Simulation summary

*Mo(CH2CHCHCH2)3 → *Mo(CH2CHCHCH2)2(CH2CHCCH2) + *H on Mo(110) predosed with hydrogen to 11.4 atoms nm⁻², 1.75 nm² cell; harmonic transition-state theory on RPBE//rev-vdW-DF2 (remark: may be too fast, as any rise to the separated fragments isn't counted); log10 of the reactive sticking probability at 300 °C, assuming no blocking by the layer: -10.0
the reaction Ir(C2H4)2(Cp)* → Ir(C2H4)(Cp)* + C2H4* on Ir(211) precovered with 4.4 CO per nm², 1.82 nm² cell; harmonic transition-state theory on r2SCAN+rVV10//rev-vdW-DF2 (remark: the same calculation in rev-vdW-DF2 missed its lab check on clean surfaces' barriers; the barrier may be far too high, as the path may not begin at the reactant's lowest pose; any barrier to entering the layer is left out); log10 of the reactive sticking probability at 300 °C, assuming no blocking by the layer: 0.0
reaction AlH3(N(CH3)3)* → AlH2(N(CH3)3)* + H* on Ru(0001) precovered with 1.3 hfac per nm², 1.59 nm² cell, hfac: hexafluoroacetylacetonate; harmonic transition-state theory on optB88-vdW//rev-vdW-DF2 (remark: the same calculation in rev-vdW-DF2 missed its lab check on clean surfaces' barriers; may be too fast, as any rise to the separated fragments isn't counted); log10 of the reactive sticking probability at 300 °C, assuming no blocking by the layer: 0.0
elementary step Si2H6* → 2 SiH3* on a NiSi(111) slab exposing both Ni and Si and precovered with 2.6 PF3/nm², 1.16 nm² cell; harmonic transition-state theory on optB88-vdW//rev-vdW-DF2 (remark: the same calculation in rev-vdW-DF2 missed its lab check on clean surfaces' barriers; the surface itself rearranges; the layer rearranges into a higher form than its reference, and a lower one may exist; any barrier to entering the layer is left out); log10 of the reactive sticking probability at 300 °C, assuming no blocking by the layer: -7.3
the reaction Ru(tmm)(CO)3* → Ru(CH2C(CH)CH2)(CO)3* + H* on Al/Ru-terminated RuAl(110), tmm: trimethylenemethane; harmonic transition-state theory on RPBE//rev-vdW-DF2; log₁₀ of the surface reaction probability per collision from the gas phase at 300 °C: -1.1
Al(CH3)2Cl* ⟶ Al(CH3)Cl* + CH3* on Al/Ni-terminated NiAl(110) with an Cl areal density of 7.5 atoms per nm², 0.94 nm² cell; harmonic transition-state theory on rev-vdW-DF2 (remark: this method missed its lab check on clean surfaces' barriers; only an estimate, as no saddle converged; may be too fast, as any rise to the separated fragments isn't counted); log10 of the reactive sticking probability at 300 °C, assuming no blocking by the layer: -11.1
decomposition of adsorbed TiF4 to adsorbed TiF3 and adsorbed F on silicon-terminated C54 TiSi2(111) with 5.9 preadsorbed iodine atoms per square nanometer, 1.36 nm² cell; harmonic transition-state theory on RPBE//rev-vdW-DF2 (remark: the layer has a lower arrangement that the search missed; the surface itself rearranges; a lower path, on which other bonds change too, may exist; DFT didn't follow the whole path; may be too fast, as any rise to the separated fragments isn't counted); log10 of the reactive sticking probability at 300 °C, assuming no blocking by the layer: -34.3
HCOOH* → HCOO* + H* on Rh(211) precovered with 2.8 CH2CHCH2/nm², 1.07 nm² cell; harmonic transition-state theory on optB88-vdW//rev-vdW-DF2 (remark: the same calculation in rev-vdW-DF2 missed its lab check on clean surfaces' barriers; any barrier to entering the layer is left out); log10 of the reactive sticking probability at 300 °C, assuming no blocking by the layer: 0.0
Al(CH3)3* ⟶ Al(CH3)2* + CH3* on Al/Ir-terminated IrAl(110) with an F areal density of 9.8 atoms per nm², 1.02 nm² cell; harmonic transition-state theory on r2SCAN+rVV10//rev-vdW-DF2 (remark: the same calculation in rev-vdW-DF2 missed its lab check on clean surfaces' barriers; the layer has a lower arrangement that the search missed; the surface itself rearranges; the layer rearranges into a higher form than its reference, and a lower one may exist; the search may have missed a lower arrangement of the layer; may include a further rebuilding of the surface; an earlier saddle may be higher); log10 of the reactive sticking probability at 300 °C, assuming no blocking by the layer: 0.0
reaction Cu(hfac)(cod)* → Cu(cod)* + hfac* on Al-terminated θ-CuAl2(001) precovered with 1.6 hfac per nm², 1.83 nm² cell, cod: 1,5-cyclooctadiene, hfac: hexafluoroacetylacetonate; harmonic transition-state theory on optB88-vdW//rev-vdW-DF2 (remark: the same calculation in rev-vdW-DF2 missed its lab check on clean surfaces' barriers; the barrier may be far too high, as the path may not begin at the reactant's lowest pose; the surface itself rearranges; the layer rearranges into a higher form than its reference, and a lower one may exist; may be too fast, as any rise to the separated fragments isn't counted); log10 of the reactive sticking probability at 300 °C, assuming no blocking by the layer: 0.0
reaction Co(Me-amd)2* → Co(CH3NC(CH2)NCH3)(Me-amd)* + H* on Si-terminated CoSi2(111) precovered with 2.7 N(CH3)2 per nm², 1.49 nm² cell, Me-amd: N,N'-dimethylacetamidinate; harmonic transition-state theory on r2SCAN+rVV10//rev-vdW-DF2 (remark: the same calculation in rev-vdW-DF2 missed its lab check on clean surfaces' barriers; may be too fast, as any rise to the separated fragments isn't counted; may be bound too weakly, as this method favours another spin); log10 of the reactive sticking probability at 300 °C, assuming no blocking by the layer: 0.0
reaction HI* → H* + I* on Ru/Si-terminated CsCl-type RuSi(110) precovered with 5.1 I per nm², 0.97 nm² cell; harmonic transition-state theory on optB88-vdW//rev-vdW-DF2 (remark: the same calculation in rev-vdW-DF2 missed its lab check on clean surfaces' barriers; any barrier to entering the layer is left out); log10 of the reactive sticking probability at 300 °C, assuming no blocking by the layer: -0.2
the reaction SiCl4* → SiCl3* + Cl* on Si-terminated TaSi2(10-12) precovered with 17.7 Ta per nm², 1.53 nm² cell; harmonic transition-state theory on r2SCAN+rVV10//rev-vdW-DF2 (remark: the same calculation in rev-vdW-DF2 missed its lab check on clean surfaces' barriers; the layer has a lower arrangement that the search missed; the surface itself rearranges; the path may rise further; only an estimate, as no saddle converged; may be too fast, as any rise to the separated fragments isn't counted; further bonds break past the saddle); log₁₀ of the surface reaction probability per collision from the gas phase at 300 °C: 0.0
Co(CO)3(NO)* → Co(CO)2(NO)* + CO* step on a mixed Al/Co-terminated CoAl(110) slab carrying 2.2 co-adsorbed CH3CH(CH2)CH3 per nm², 0.91 nm² cell; harmonic transition-state theory on RPBE//rev-vdW-DF2 (remark: any barrier to entering the layer is left out; the saddle is mainly another motion than the bond's breaking; may be too fast, as any rise to the separated fragments isn't counted); log10 of the reactive sticking probability at 300 °C, assuming no blocking by the layer: -0.4
the reaction Al(CH3)2Cl* → Al(CH3)Cl* + CH3* on Al-terminated γ-TiAl(110) precovered with 3.7 CH3CH(CH3)O per nm², 1.37 nm² cell; harmonic transition-state theory on r2SCAN+rVV10//rev-vdW-DF2 (remark: the same calculation in rev-vdW-DF2 missed its lab check on clean surfaces' barriers; the layer rearranges into a higher form than its reference, and a lower one may exist; the search may have missed a lower arrangement of the layer; any barrier to entering the layer is left out; no saddle, as the path falls straight to the products; the slab's lower magnetic state isn't used; may be too fast, as any rise to the separated fragments isn't counted); log10 of the reactive sticking probability at 300 °C, assuming no blocking by the layer: -3.1